Computed values

compound; case; theory; remark; result
freestanding (0001)-oriented film of wurtzite ZnO (P63mc, 10 cation layers thick); 2×2 lateral supercell (A = 36 Å²), F⁻ anions added on the positive polar face and H⁺ cations on the negative one, 2 per face; r²SCAN+rVV10; not checked against measurements; "interlayer spacing between cation layers 7 and 8 (numbered from the positively polarized surface) 2.608 Å; interlayer spacing between cation layers 8 and 9 (numbered from the positively polarized surface) 2.608 Å; interlayer spacing between cation layers 9 and 10 (numbered from the positively polarized surface) 2.615 Å"
vacuum-separated ZrO2 (011) slab containing 8 cation planes and constructed from the non-centrosymmetric orthorhombic structure (space group Pca2_1); biaxially strained by -1.5%, bare surfaces, polar axis [001]; r²SCAN+rVV10; "not checked against measurements; it may have no barrier to the lower form; only metastable"; interlayer spacing between cation layers 7 and 8 (numbered from the positively polarized surface) 1.545 Å